TiN (100), bare, reaction GaMe3 → GaMe2* + Me* (GaMe3 = trimethylgallium) at a full inhibitor layer of aniline (bound by aniline → C6H6N* + ½ H2; 4.5 per nm²), less one molecule per cell,, simulation cell cross-section 1.78 nm² by rev-vdW-DF2//r²SCAN+rVV10 (remark: not checked against measurements; from a constrained structure, not a true saddle) -> transition-state energy (relative to the separated reactants) -0.10 eV, activation barrier (from the adsorbed state) 0.57 eV, shift of the transition-state energy by the inhibitor (inhibited less uninhibited surface, each at its best site) -0.17 eV
amorphous SiO2 surface with an OH density of 4.1 nm⁻², reaction [C8H18O3P]* + Ru(tmm)(CO)3 → [C8H18O3P]Ru(tmm)(CO)2* + CO (Ru(tmm)(CO)3 = tricarbonyl(trimethylenemethane)ruthenium) at a full inhibitor layer of octylphosphonic acid (bound by OctPO3H2 + OH* → PC8H18O3* + H2O; 4.1 per nm²), simulation cell cross-section 1.45 nm² by r²SCAN+rVV10 (remark: not checked against measurements; from a constrained structure, not a true saddle; one patch of a glass that a learned potential made; the slab has a lower form) -> transition-state energy (relative to the separated reactants) 3.84 eV, activation barrier (from the adsorbed state) 4.42 eV
amorphous HfO2 with 6.7 OH per nm², reaction O-[C2H6ClSi]* + Hf(NMe2)4 → O-Hf(NMe2)3* + [C2H6ClSi]NMe2 (Hf(NMe2)4 = tetrakis(dimethylamido)hafnium) at a full inhibitor layer of dichlorodimethylsilane (bound by SiMe2Cl2 + H* → SiC2H6Cl* + HCl; 3.3 per nm²), 1.19 nm² cell by optB88-vdW//r²SCAN+rVV10 (remark: not checked against measurements; a higher saddle may lie on the way; an unconfirmed saddle; one patch of a glass that a learned potential made) -> transition-state energy (relative to the separated reactants) 0.70 eV, activation barrier (from the adsorbed state) 1.69 eV
bare (110) face of tungsten, reaction Mo(cht)(CO)3 → C10H7MoO3* + H* (by C-H scission; Mo(cht)(CO)3 = tricarbonyl(cycloheptatriene)molybdenum) at a full inhibitor layer of butylphosphonic acid (bound by BuPO3H2 → PC4H10O3* + ½ H2; 5.4 per nm²), simulation cell cross-section 1.48 nm² by r²SCAN+rVV10 (remark: not checked against measurements; a surface atom is drawn up, over an unknown barrier; from a constrained structure, not a true saddle; the inhibitors move aside, over an unknown barrier) -> transition-state energy (relative to the separated reactants) 9.18 eV, activation barrier (from the adsorbed state) 9.85 eV, shift of the transition-state energy by the inhibitor (inhibited less uninhibited surface, each at its best site) 15.29 eV